First-principles data

compound, case, theory, remark, result
alpha-cristobalite SiO2 (101) surface carrying 4.9 × 10¹⁴ single silanols/cm², "band of the Si-O stretch of OH bonded to Si (mixed with the motion of the slab's own bonds; the higher in wavenumber of 2 such; one mode per cell) at the reacting site before the step O-Hf(C5H5)(NMe2)2* → O-HfH(C5H5)(NMe2)* + MeN=CH2 (earlier: HfCp(NMe2)3 binds at O-H and loses NMe2 as HNMe2), 1.6 nm² surface cell", r2SCAN+rVV10, -, mean length of the stretching bonds 1.609 Å; Cartesian force constant between the bond's two atoms (along the bond) 27.8 eV/Å²; share of the named motion in the band 62 %
H-passivated Si(111) surface with one H bonded to each top-layer Si, "band of the antisymmetric Hf-N stretch of N bonded to two C and Hf (mixed with the rock of CH3 bonded to C; skeletal bend at N bonded to two C and Hf; one mode per cell) at the reacting site after the step Si-H* + Hf(NEtMe)4 → Si-Hf(NEtMe)3* + HNEtMe, 1.2 nm² surface cell", PBEsol, the product may have lower forms, mean length of the stretching bonds 2.007 Å